DFT results

## AcScTeO6 in P312, ε_[0001] = +2%, uniaxial
HSE06 hybrid DFT results
computed electronic band gap: 4.89 eV

## LiYSn2 in I4/mmm
GGA-PBEsol results
remark: without LO-TO splitting
ω_max(Γ): 280 cm-1